Computed values

r2SCAN+U, scaled to measurement gives Ca2ZnGe2O7 (space group P-421m) (ion: Mn2+) a photoluminescence (PL) emission energy of divalent manganese from r2SCAN with a Hubbard U correction of 2.43 eV.